DFT results

We ran HSE06 hybrid DFT on the (010) facet of monoclinic SbAlTe₃ (space group P2₁/m, No. 11) (d_slab = 8.1 Å) and found that its calculated minimum direct band gap is 1.782 eV.

When V_Ga⁰ in tetragonal Pt₂CuGa (space group P4/mmm, No. 123) (supercell size: 32 atoms, reference: pure elements) is calculated with PET-OMat-S (machine-learned potential), the E_f is 2.27 eV.

Experimentally, undoped WO3 (P21/c) has a band gap of 2.62 eV. We ran HSE06 hybrid DFT on Re_W in cubic tungsten trioxide (Re doping level: 11.1%) (remark: doubtful: the cells may differ in a second way, such as a distortion that only some of them made, so their differences needn't come from the stated change) and found that its calculated maximum gap around the Fermi energy is 1.532 eV.

We ran HSE06 hybrid DFT on the (010) facet of monoclinic Zr₂NiS₄ (space group Cm, No. 8) (d_slab = 3.6 Å) and found that its average nearest-neighbor distance ⟨d_NN⟩ is 2.276 angstrom, its distance between the top and bottom atomic planes of the slab is 4.234 angstrom and its minimum distance between any two atoms is 2.161 angstrom.

We ran DFT (PBEsol) on F_O (next to 2 Li and 1 Ta) in orthorhombic lithium tantalate (space group Cmcm, No. 63) (on 1 of 18 sublattice sites) and found that its net spin magnetization integrated over the cell is 1 μ_B and its maximum local spin moment is 0.257 μ_B.

When RhSbS3 (space group P21/m) is calculated with r2SCAN+D3(BJ)+SOC, the ΔH_f is -0.47 eV/atom.

We ran DFT (PBEsol) on the (110) facet of cubic DyHg (space group Pm3̄m, No. 221) (d_slab = 7.8 Å) and found that its near-Fermi-level density of states (DOS, window half-width ≈ 0.2 eV) is 4.161 states/eV per atom, its spin polarization around the Fermi energy is -77.56 % and its maximum local spin moment is 4.584 μ_B.

We ran rVV10 on a sheet of Sb2SSeTe (space group C2/m) (2 layers) and found that its cleavage energy is 0.39 J m⁻².

We ran DFT (PBEsol) on V_O⁰ (next to 1 Cd and 5 Mg) in orthorhombic Mg₃Cd₄ZnO₈ (space group Pmm2, No. 25) (supercell size: 32 atoms, reference: pure elements) and found that its E_f is 4.68 eV.

We ran r2SCAN meta-GGA on Co_Ni (9-fold site) in monoclinic Hf₂TiPt₂Ni₂As₄ (space group Pm, No. 6) (on 1 of 6 sublattice sites) and found that its near-Fermi-level density of states (DOS, window half-width ≈ 0.4 eV) is 0.328 states/eV per atom.

We ran r2SCAN meta-GGA on V_S⁰ in tetragonal SnSTe (space group I4₁md, No. 109) (24-site supercell) and found that its average displacement of first-nearest-neighbor atoms away from the defect site is -0.473 angstrom and its maximum displacement of a host atom from its unrelaxed position is 1.522 angstrom.

When Re_Ge (site 1 of 3) in triclinic CaGe₂O₅ (on 1 of 8 sublattice sites) is calculated with mBEEF (remark: doubtful: it includes the strain energy of another functional's geometry), the ΔE_sub is 2.10 eV.

When HfTi4N4 (space group I4/m) is calculated with r2SCAN meta-GGA, the mean atomic volume is 11.0 Å³/atom.

We ran r2SCAN+rVV10 on monoclinic LaScGe₂O₇ (space group C2, No. 5) and found that its calculated maximum gap around the Fermi energy is 4.585 eV and its calculated electronic gap between occupied and empty levels is 4.585 eV.

When Pt_Al (next to 6 Al and 8 Ru) in tetragonal Ru₂Al₃ (space group I4/mmm, No. 139) (Pt doping level: 16.7%) is calculated with DFT-LDA, the near-Fermi-level density of states (DOS, window half-width ≈ 0.4 eV) is 0.419 states/eV per atom.

When the (010) facet of orthorhombic Pd₆NiAl₂ (space group Fmmm, No. 69) (d_slab = 10.3 Å) is calculated with HSE06 hybrid DFT, the near-Fermi-level density of states (DOS, window half-width ≈ 0.2 eV) is 0.420 states/eV per atom.

We ran SOGGA on Mg2Cd2TeS3 (space group Cm) and found that its ΔH_f is -0.80 eV/atom.

When the (100) facet of tetragonal Cs₂SnCl₂I₂ (space group I4/mmm, No. 139) (d_slab = 5.5 Å) is calculated with r2SCAN meta-GGA, the IP is 5.26 eV.

When V_Sn⁰ (4-fold site) in hexagonal Au₂Sn₃ (space group P6₃/mmc, No. 194) (Sn-rich environment, 40 atoms per supercell) is calculated with OFR2 (remark: doubtful: it includes the strain energy of another functional's geometry), the E_f is 0.61 eV.

When Zr_Dy in tetragonal DyRh₂Si₂ (space group I4/mmm, No. 139) (on 1 of 5 sublattice sites) is calculated with DFT (PBEsol), the near-Fermi-level density of states (DOS, window half-width ≈ 0.4 eV) is 1.050 states/eV per atom, the spin polarization around the Fermi energy is -60.41 %, the net spin magnetization integrated over the cell is 19.15 μ_B and the maximum local spin moment is 4.655 μ_B.

We ran HSE06 hybrid DFT on monoclinic Ge₇S₃Se₂Te₂ (space group Cm, No. 8) and found that its calculated maximum gap around the Fermi energy is 0.452 eV and its calculated electronic gap between occupied and empty levels is 0.452 eV.

When the (001) facet of orthorhombic In₂AlSb₃ (space group Pmmn, No. 59) (d_slab = 10.5 Å) is calculated with HSE06 hybrid DFT, the calculated band-gap energy is 0.00 eV.

When Ge substituting for Bi in Mg2BiPO6 (space group Cmcm) (1 in 4) is calculated with LC-ωPBE, the calculated maximum gap around the Fermi energy is 7.985 eV, the calculated electronic gap between occupied and empty levels is 7.985 eV, the net spin magnetization integrated over the cell is 1 μ_B and the maximum local spin moment is 0.204 μ_B.

We ran HSE06 hybrid DFT on rhombohedral BaSrSn₂F₁₂ (space group R3̄m, No. 166) (remark: doubtful: the cell and its end members may not have kept one structure) and found that its enthalpy of mixing ΔH_mix from the R3̄m end members BaSnF₆ and SrSnF₆ is -0.151 meV/atom.